Simulation summary

Compound, Symmetry, Case, Functional, Result
trigonal Ru2Mo3Nb4, P-3m1, -, DFT (LDA), density of states within about 0.2 eV of the Fermi energy 0.664 states/eV per atom
triclinic C10H8Br2Cl2N2Pt, P-1, -, HSE06+D3(BJ), theoretical smallest valence-to-conduction band gap at the same k-point 3.372 eV
rhombohedral Mg3S2Se, R3m, -, MACE-MPA-0 (machine-learned potential), mean atomic volume 24.6 Å3/atom
orthorhombic Cu3AgSr4, Pmm2, uniaxial strain ε = -1% along [100], DFT (PBEsol), mean atomic volume 27.8 Å3/atom
cubic Ti3Si, Fm-3m, -, DFT (LDA), density of states within about 0.2 eV of the Fermi energy 1.456 states/eV per atom; average v_F 1.908 10⁵ m/s; spin polarization near the Fermi level -12.16 %; maximum spin magnetic moment on a single atom 0.425 Bohr magnetons
orthorhombic AgKO2, Pmmm, (001) plane strained biaxially by -2%, HSE12, theoretical band-gap energy 2.89 eV
monoclinic Co3FeV2, C2, (001) plane strained biaxially by +1.5%, PET-OMat-S (machine-learned potential), strain energy E_s 5.648 meV per atom; avg. in-plane stress (+ = tension) 5.113 GPa
monoclinic Ca4SbBr5, C2/m, uniaxial strain ε = +3% along [010], PBEsol+D3(BJ), hole effective mass (harmonic mean over directions) 0.606 m_0
rhombohedral Ga5In3P6As2, R3m, -, GFN1-xTB (tight binding), mean atomic volume 23.8 Å3/atom
orthorhombic Y4GeBiSe2, Imma, Imma atomic arrangement with 46% mixed pairs, PET-OMAD-S (machine-learned potential), ΔE relative to the P2/m configuration 1.055 meV per atom
rhombohedral Hg2Zn5Se7, R3m, -, DFT (r2SCAN), formation enthalpy -0.65 eV/atom
tetragonal NiCu5Cr2, I4/mmm, -, PET-OMat-S (machine-learned potential), bulk modulus 125 GPa